First-principles data

thallium monoselenide (TlSe) (I4/mcm, No. 140)
functional: DFT (LDA)
formation energy per atom: -0.23 eV/atom
experiment: formation enthalpy = -0.3159 eV/atom (298 K)

Hf1 O4 V1(010) slab (Cmmm, No. 65), d_slab = 9.9 Å
functional: DFT (r2SCAN)
density of states within about 0.2 eV of the Fermi energy: 0.212 states/eV per atom
spin polarization near the Fermi level: 100 %
maximum site-projected spin moment: 1.011 μ_B

Al4 Cu1 Ru1 (R-3m, No. 166), Ge_Al (next to 1 Cu and 3 Ru), site fraction 1/16
functional: DFT (LDA)
remark: doubtful: the average over energy may be far from the value at the Fermi level itself, and can even change the other way
density of states within about 0.4 eV of the Fermi energy: 0.380 states/eV per atom

N3 Ti1 V1 Zr1(11-20) slab (P3m1, No. 156), d_slab = 7.6 Å
functional: DFT (r2SCAN)
surface energy γ: 2.52 J/m2

AlAs (Pa-3), neutral As vacancy, 32-atom cell
functional: DFT (r2SCAN)
maximum site-projected spin moment: 0.061 μ_B

delafossite silver aluminate (R-3m, No. 166)
functional: DFT (LDA)
remark: doubtful: it includes the strain energy of another functional's geometry
formation energy per atom: -2.24 eV/atom

Ge1 Sb1 Ti1(100) slab (P4/nmm, No. 129), d_slab = 7.4 Å
functional: SevenNet-0 (machine-learned potential)
surface energy γ: 0.98 J/m2

ordered Hg0.5Zn0.5S(11-20) slab (R3m, No. 160), d_slab = 7.9 Å
functional: HSE06@PBE
CBM depth below vacuum: 4.18 eV

aluminum nitride (AlN), (10-10) slab, d_slab = 8.0 Å
functional: HSE06@PBE
theoretical minimum direct band gap: 3.938 eV
experiment: bulk AlN (2H, P63mc): band gap = 6.2 eV (300 K)

ordered Ge0.5Si0.5O2(001) slab (P21/c, No. 14), d_slab = 4.7 Å
functional: rigid-ion Morse (force field)
surface energy γ: 1.69 J/m2

SnS2, Br substituting for S in a sheet, 1 in 24
functional: DFT (PBE)
work function Φ: 5.27 eV

SnGe3 (R3m), (11-20) surface, 6.4 Å film, hydrogen-capped
functional: DFT (r2SCAN)
CBM depth below vacuum: 3.64 eV

Be1 Cd2 Te3 (P3m1, No. 156), I_Te (next to 3 Be and 1 Cd), site fraction 1/12
functional: PW91
remark: doubtful: it includes the strain energy of another functional's geometry
substitutional energy: 0.63 eV

O2 Pb1 Zn1 (P4mm, No. 99), nanosheet, 1 ML
functional: r2SCAN+rVV10
cleavage energy: 0.35 J/m2

Al1 Ga2 Sb3 (P3m1, No. 156), neutral V_Ga (site 1 of 2), relative to the pure elements, supercell of 24 atoms
functional: DFT (PBE)
ΔE_f: 1.97 eV

alpha-Bi2O3 (P21/c), (010) surface, 8.1 Å film
functional: HSE06@PBE
IP: 5.90 eV

L12 Pd3Fe(111) slab, d_slab = 4.4 Å
functional: SevenNet-l3i5 (machine-learned potential)
surface energy γ: 1.31 J/m2

palladium (Pd), (110) slab, d_slab = 11.0 Å
functional: vdW-DF-C09
density of states within about 0.2 eV of the Fermi energy: 2.168 states/eV per atom

ScAuSi (P-6m2), Ti substituting for Sc (site 1 of 2), 25% Ti
functional: TPSS
density of states within about 0.4 eV of the Fermi energy: 0.341 states/eV per atom

Bi1 Ge2 Sb3 Te8 (P1, No. 1), neutral Cu_i, relative to the pure elements, supercell of 28 atoms
functional: SevenNet-l3i5 (machine-learned potential)
ΔE_f: -0.03 eV

Fe1 La1 Si1 (P4/nmm, No. 129), neutral Fe_i, relative to the pure elements, supercell of 24 atoms
functional: DFT (r2SCAN)
ΔE_f: 2.32 eV

Ag1 Au3 Pd2(010) slab (C2/m, No. 12), d_slab = 12.8 Å
functional: DFT (PBEsol)
remark: doubtful
density of states within about 0.2 eV of the Fermi energy: 0.406 states/eV per atom

L11 NiCu (R-3m), (10-10) surface, 3.6 Å film
functional: vdW-DF-C09
work function Φ: 4.91 eV

zinc-blende GaSb (F-43m), (110) surface, 13.0 Å film
functional: HSE06@PBE
CBM depth below vacuum: 3.78 eV
experiment: electron affinity = 4.06 eV (single crystal, (110) face, photoelectric threshold minus gap)